Calculated properties

* Cl3 Ga5 Te6 (Pm, No. 6): r2SCAN+rVV10 (remark: or more) hole effective mass in the heaviest direction 50 m_e
* Cl2 Nb1 S2 (Cm, No. 8): r2SCAN+rVV10 hole effective mass in the heaviest direction 12.67 m_e, vertical energy spacing from the valence band edge to the next band below 0.91 eV, minimum energy separation to the next conduction band for states near the CBM 0.32 eV, smallest energy separation to the next band among states near the valence band maximum 0.39 eV, average in-plane m$_{h}$* 5.95 m_e
* Cl2 O6 Zn7 (P$\bar{4}$m2, No. 115): r2SCAN+rVV10 (remark: or more) hole effective mass in the heaviest direction 50 m_e
* SrPbTi2O6 (I4mm): r2SCAN meta-GGA hole effective mass in the heaviest direction 6.088 m_e, vertical energy spacing from the valence band edge to the next band below 0.99 eV